Calculated properties

Crystal  Functional  Remark  Result
melt-quenched amorphous PbO–La₂O₃–TeO₂ (51.5 mol% PbO, 17 mol% La₂O₃, 31.6 mol% TeO₂)  r2SCAN with HSE06's shift  a learned potential made the glass  theoretical Tauc optical gap 2.83 eV; refractive index (633 nm) 2.084
melt-quenched amorphous Te₅₃Ge₄₇  r2SCAN with HSE06's shift  a learned potential made the glass; this method failed a lab check: Tauc gap, between like materials  theoretical Tauc optical gap 0.378 eV
melt-quenched amorphous HfO₂–ZrO₂–PbO (55 mol% HfO₂, 38 mol% ZrO₂, 7 mol% PbO)  r2SCAN with HSE06's shift  a learned potential made the glass  theoretical Tauc optical gap 4.86 eV; refractive index (633 nm) 2.148
amorphous La45Ge23Nb20Ti12 oxide  r2SCAN with HSE06's shift  a learned potential made the glass  theoretical Tauc optical gap 4.58 eV; refractive index (633 nm) 2.037
melt-quenched amorphous Ta₂O₅–WO₃ (50.4 mol% Ta₂O₅, 49.6 mol% WO₃)  r2SCAN with HSE06's shift  a learned potential made the glass  theoretical Tauc optical gap 4.17 eV; refractive index (633 nm) 2.035
amorphous Hf75Al25 oxynitride with 28% N  r2SCAN with HSE06's shift  a learned potential made the glass  theoretical Tauc optical gap 3.71 eV; refractive index (633 nm) 2.215
amorphous Si73Al27 oxynitride with 65% N  r2SCAN with HSE06's shift  a learned potential made the glass  theoretical Tauc optical gap 5.15 eV; refractive index (633 nm) 1.874
amorphous Si84B16 oxynitride with 59% N  r2SCAN with HSE06's shift  a learned potential made the glass  theoretical Tauc optical gap 5.12 eV; refractive index (633 nm) 1.804
melt-quenched amorphous Al₂O₃–La₂O₃–TiO₂ (64.2 mol% Al₂O₃, 24.5 mol% La₂O₃, 11.3 mol% TiO₂)  r2SCAN with HSE06's shift  a learned potential made the glass  theoretical Tauc optical gap 4.83 eV; refractive index (633 nm) 1.828
amorphous As32Ge25Te28Se15  r2SCAN with HSE06's shift  a learned potential made the glass; this method failed a lab check: Tauc gap, between like materials  theoretical Tauc optical gap 0.710 eV
melt-quenched amorphous HfO₂–Al₂O₃–Ta₂O₅ (63 mol% HfO₂, 30.1 mol% Al₂O₃, 6.8 mol% Ta₂O₅)  r2SCAN with HSE06's shift  a learned potential made the glass  theoretical Tauc optical gap 5.25 eV; refractive index (633 nm) 1.933
melt-quenched amorphous GeO₂–Nb₂O₅–TiO₂–Bi₂O₃ (74 mol% GeO₂, 12.1 mol% Nb₂O₅, 10.4 mol% TiO₂, 3.5 mol% Bi₂O₃)  r2SCAN with HSE06's shift  a learned potential made the glass  theoretical Tauc optical gap 4.71 eV; refractive index (633 nm) 1.833